Simulation summary

r2SCAN meta-GGA predicts that Al3Pd2Ti(110) (space group P4/mmm) has a surface energy σ of 1.6 J m⁻².